Calculated properties

DFT (PBEsol) predicts that the (010) orthorhombic SrNiF4 surface (Cmc2_1) (7.2 Å thick layer) (remark: not the ground state) has a magnetization M of 0.33 μ_B/atom.